Calculated properties

Pt (Fm-3m), {100}-microfaceted close-packed step (A step) on the (111) surface, no reconstruction, monolayer-high, from the (112) vicinal surface with 6.4 Å wide terraces
functional: DFT-PBEsol
remark: such dipoles came out smaller than the few measured ones
step dipole moment per period (positive if it lowers the work function): 0.077 D